DFT results

compound & space group & theory & total (electronic + ionic) dielectric constant \\
\hline
ScIn2N3 & Imm2 & r²SCAN & 11.8 \\